Calculated properties

B1 hafnium mononitride, Nb_Hf, sublattice concentration 1/27 by DFT-r2SCAN -> electronic DOS in a window of about ±0.4 eV centered on the Fermi energy 0.287 states/eV per atom
tetragonal SnCdSe2 (P4/mmm), Al_Cd, sublattice concentration 1/8 by DFT (LDA) -> electronic DOS in a window of about ±0.4 eV centered on the Fermi energy 0.187 states/eV per atom